DFT results

Q: What does (RPA+rSE)@PBEsol//r2SCAN+rVV10 give for the reaction HF(g) → HF(surface, split or whole) on restructured clean m-HfO$_{2}$(001) after adsorption of 8.5 HF molecules per nm² (1.05 nm² cell) (remark: not checked against measurements; a rebuilt layer, which a real surface needn't reach; rSE may overbind here)?
A: The mean reaction energy between zero coverage and this coverage is -2.00 eV.

Q: What does scalar-relativistic r2SCAN give for the isolated neutral B–S diatomic system (lowest electronic state found, head-on collision, by centre-of-mass energy) (remark: not checked against measurements)?
A: The minimum interatomic separation R$_{min}$ in a collision at 1000 eV is 0.283 Å and the minimum interatomic separation R$_{min}$ in a collision at 3000 eV is 0.1562 Å.

Q: What does optB88-vdW//rev-vdW-DF2 give for TiHI₃* -> TiI₃* + H* on γ-TiAl(110) with Al termination (remark: the same calculation in rev-vdW-DF2 missed its lab check)?
A: The activation energy from the adsorbed reactant is 0.32 eV.

Q: What does rev-vdW-DF2//r2SCAN+rVV10 give for the reaction [C4H9O3P]H* + Ru(EtCp)2 → [C4H9O3P]Ru(EtCp)* + EtCpH (Ru(EtCp)2 = bis(ethylcyclopentadienyl)ruthenium) at a full inhibitor layer of butylphosphonic acid (bound by BuPO3H2 + OH* → PC4H10O3* + H2O; 3.4 per nm²) on a-SiO$_{2}$ slab with 4.1 surface OH per nm² (1.45 nm² cell) (remark: not checked against measurements; from a constrained structure, not a true saddle; one patch of a glass that a learned potential made; the slab has a lower form)?
A: The apparent barrier (transition state vs. separated reactants) is 2.25 eV and the E$_{a}$ from the adsorbed state is 3.07 eV.

Q: What does transition-state theory on ωB97M-V//r2SCAN+rVV10 give for the reaction Si-H* + SiH3(NSi2H6) → Si-SiH3* + disilazane on Si(100)-(2×1), with one H on each dimer atom (1.18 nm² cell, gas at 10 Pa) (remark: r2SCAN+rVV10 missed its lab check on sticking probabilities)?
A: The lg(r$_{net}$ / s⁻¹) per site, competing pathways excluded, T = 150 °C is -17.3, the lg(r$_{net}$ / s⁻¹) per site, competing pathways excluded, T = 250 °C is -14.2, the lg(r$_{net}$ / s⁻¹) per site, competing pathways excluded, T = 350 °C is -12.0 and the lg(r$_{net}$ / s⁻¹) per site, competing pathways excluded, T = 450 °C is -10.5.

Q: What does harmonic transition-state theory on optB88-vdW//rev-vdW-DF2 give for scission of Si$_{2}$H$_{6}$* into SiH$_{3}$SiH$_{2}$* and H* on the (011) face of IrSi terminated by Si (axes b < a < c) (remark: the same calculation in rev-vdW-DF2 missed its lab check on barriers; an adsorbate has partly split; it probably has a faster way to split)?
A: The log10(k$_{rev}$/s⁻¹) at 300 °C, per site at unit coverages is -4.2.

Task: estimate the harmonic transition-state theory on r2SCAN+rVV10//rev-vdW-DF2 result for the reaction between surface-bound AlF and H that leaves Al and HF adsorbed on the (0001) plane of ruthenium (remark: the same calculation in rev-vdW-DF2 missed its lab check on barriers; only an estimate, as no saddle converged).
Answer: 200 °C forward rate constant per site at unit coverages, log10(k/s⁻¹) -14.4, 300 °C forward rate constant per site at unit coverages, log10(k/s⁻¹) -9.3, 400 °C forward rate constant per site at unit coverages, log10(k/s⁻¹) -5.7 and log10(k$_{rev}$/s⁻¹) at 300 °C, per site at unit coverages 12.8

Q: What does scalar-relativistic r2SCAN give for the isolated neutral H–V diatomic system (lowest electronic state found, head-on collision, by centre-of-mass energy) (remark: not checked against measurements; r2SCAN's free V atom has a configuration that isn't the lowest in CCSD(T))?
A: The minimum interatomic separation R$_{min}$ in a collision at 1 eV is 1.112 Å, the minimum interatomic separation R$_{min}$ in a collision at 3 eV is 1.024 Å, the minimum interatomic separation R$_{min}$ in a collision at 10 eV is 0.847 Å, the minimum interatomic separation R$_{min}$ in a collision at 30 eV is 0.641 Å and the minimum interatomic separation R$_{min}$ in a collision at 100 eV is 0.4355 Å.